Computed values

crystal & space group & theory & result \\
\hline
Cu2 S1 Si1 Te3 Zn1 & Cm & r2SCAN & nearest-neighbour bond length d(Si–S) 2.20 Å; nearest-neighbour bond length d(Cu–S) 2.28 Å; nearest-neighbour bond length d(Zn–S) 2.42 Å; nearest-neighbour bond length d(Si–Te) 2.54 Å \\
β-CuSe & - & r2SCAN & nearest-neighbour bond length d(Cu–Se) 2.29 Å \\
Cl2 Cu3 O6 Se2 & C2/m & r²SCAN+rVV10 & nearest-neighbour bond length d(Se–O) 1.67 Å; nearest-neighbour bond length d(Cu–O) 1.91 Å; nearest-neighbour bond length d(Cu–Cl) 2.22 Å \\
Mn1 O1 Se1 Sr1 & P2₁/m & r2SCAN & nearest-neighbour bond length d(Mn–O) 1.88 Å; nearest-neighbour bond length d(Sr–O) 2.41 Å; nearest-neighbour bond length d(Mn–Se) 2.56 Å \\